Calculated properties

PET-OMat-S (machine-learned potential) run on Hg₂STe (space group P3m1), in the Cd₂STe lattice (remark: without LO-TO splitting) finished: ω_max(Γ) = 227 cm-1
DFT (PBEsol) run on Ni3Sn4 (space group C2/m), -3% biaxial strain in the (100) plane finished: density of states within about 0.2 eV of the Fermi energy = 0.362 states/eV per atom, strain energy = 20.14 meV atom⁻¹, average in-plane stress (tensile positive) = -6.216 GPa